According to DFT-r2SCAN, ordered Mg<sub>0.75</sub>Zn<sub>0.25</sub>O (space group Pm-3m, #221) has a CBM effective mass of 0.31 m0.
At the DFT-r2SCAN level, zinc blende aluminum nitride shows a CBM effective mass of 0.38 m0.